First-principles data

[r²SCAN] tetragonal CaLa2CSn (P4/mmm), neutral interstitial N atom, 30-site supercell, all Δμ = 0 relative to the elemental phases: defect formation energy = -0.51 eV
[HSE] tetragonal Au6CaGe2 (P4/mmm), neutral Ca self-interstitial, 36-site supercell, all Δμ = 0 relative to the elemental phases (remark: doubtful: it includes the strain energy of another functional's geometry): defect formation energy = 0.41 eV
[rVV10] BiIn3Sb2Te9 (P1), neutral Te vacancy (site 3 of 9), 30-atom cell, from the pure elements: defect formation energy = 1.15 eV
[HSE] tetragonal CoRuSc6 (I4/mmm), neutral missing Co atom, 32-site supercell, all Δμ = 0 relative to the elemental phases (remark: doubtful: it includes the strain energy of another functional's geometry): defect formation energy = 1.68 eV
[GGA-PBEsol] tetragonal Ga4Pt3IrSr2 (P-4m2), neutral Ga on the Pt site (4-fold site), 30-site supercell, all Δμ = 0 relative to the elemental phases (remark: doubtful: it relaxed to a cell whose proportions differ from the given one's by over 8%): defect formation energy = 1.45 eV
[SOGGA] YScCSe (R3m), neutral Xe interstitial, 64-atom cell, from the pure elements (remark: doubtful: it includes the strain energy of another functional's geometry): defect formation energy = 6.74 eV
[GGA-PBEsol] Sc3C2Sb (P63/mmc), neutral Sc vacancy (6-fold site), 36-atom cell, from the pure elements: defect formation energy = 8.44 eV
[rVV10] orthorhombic W3NbS2Se6 (Imm2), neutral missing Se atom (site 1 of 3), 24-site supercell, all Δμ = 0 relative to the elemental phases: defect formation energy = 2.56 eV
[r²SCAN] Cd4SSe2Te (R3m), neutral S-on-Se antisite (site 1 of 2), 32-atom cell, from the pure elements: defect formation energy = -0.02 eV
[PET-OMat-S (machine-learned potential)] monoclinic CsSiTe3 (Cc), neutral missing Si atom (site 1 of 2), 40-site supercell, all Δμ = 0 relative to the elemental phases: defect formation energy = 1.13 eV
[PET-OMat-S (machine-learned potential)] trigonal Al2InPSb2 (P3m1), neutral missing P atom, 54-site supercell, all Δμ = 0 relative to the elemental phases: defect formation energy = 1.49 eV
[DFT-LDA] monoclinic HgCd4MgS6 (Cm), neutral missing S atom (site 6 of 6), 36-site supercell, all Δμ = 0 relative to the elemental phases (remark: doubtful: it includes the strain energy of another functional's geometry): defect formation energy = 3.14 eV
[r²SCAN] tetragonal Pt2CaB2C (I4/mmm), neutral Pt self-interstitial, 30-site supercell, all Δμ = 0 relative to the elemental phases: defect formation energy = 3.15 eV
[GGA-PBEsol] orthorhombic V3NbTa4C8 (Pmm2), neutral missing C atom (site 3 of 6), 32-site supercell, all Δμ = 0 relative to the elemental phases: defect formation energy = 0.14 eV
[r²SCAN] monoclinic GaInPSb (Cm), neutral missing Ga atom (next to 3 P and 1 Sb), 36-site supercell, all Δμ = 0 relative to the elemental phases: defect formation energy = 3.31 eV
[GGA-PBEsol] tetragonal ZrY2P3 (I4/mmm), neutral Zr self-interstitial, 30-site supercell, all Δμ = 0 relative to the elemental phases: defect formation energy = 3.51 eV